Simulation summary

TiCoCu4 in F-43m; GGA-PBEsol; magnetization M 0.05 μ_B/atom
FeCo6Ga3 in P2_1/m, +3% strain along the [100] axis, no transverse cell relaxation; GGA-PBEsol; magnetization M 0.94 μ_B/atom
Fe5Pt2PdNi2 in P4/mmm; BLYP; magnetization M 1.62 μ_B/atom
CoNiAgCu in Pmm2; HSE12s; magnetization M 0.88 μ_B/atom
Rb2LiNiF6 in Fm-3m, magnetic moments reversed on every other (001) plane; r²SCAN; magnetization M 0.00 μ_B/atom
Pt5Ni in P4/mmm, magnetic moments reversed on every other (110) plane; HSE (remark: doubtful); magnetization M 0.00 μ_B/atom
cubic KMnCl3, under biaxial strain of -1% in the (111) plane; HSE; magnetization M 0.00 μ_B/atom
Nb2CoAl4 in Cm, magnetic moments reversed on every other (001) plane; HSE; magnetization M 0.00 μ_B/atom
Pt6Mn5Fe in C2/m; GGA-PBEsol (remark: not the ground state); magnetization M 1.89 μ_B/atom
NiCu5Al4 in P3m1; r²SCAN+rVV10; magnetization M 0.06 μ_B/atom
Co2NiSn in P4/mmm, cell parameters taken from Co2NiGa; GGA-PBEsol; magnetization M 0.48 μ_B/atom
NdBiSbO4Br in I4/mmm, on the lattice of NdBiSbO4I; GGA-PBEsol; magnetization M 0.37 μ_B/atom
NiCo4Ge2 in R-3m, under biaxial strain of +0.75% in the (0001) plane; GGA-PBEsol; magnetization M 0.28 μ_B/atom
Ba3SrFe2Se9 in P3m1, under 1.5 GPa pressure; r²SCAN (remark: not the ground state); magnetization M 0.00 μ_B/atom
Gd3In5O12 in Ia-3d; HSE; magnetization M 1.05 μ_B/atom
ordered NbCo2Al0.5Ga0.5 in P4/mmm, ordered P4/mmm structure with 67% unlike-atom pairs; GGA-PBEsol; magnetization M 0.36 μ_B/atom